When an unsupported 8-cation-layer (011) slab cleaved from ferroelectric o-Hf0.5Zr0.5O2 (Pca21) (polar axis c, Hf and Zr in alternate planes, with 2 H2O taken up on each face per 37 Å² cell) is calculated with r²SCAN+rVV10 (remark: not checked against measurements; it may have no barrier to the lower form; only metastable), the d_7,8 (cation layers numbered from the P+ surface) is 1.628 Å.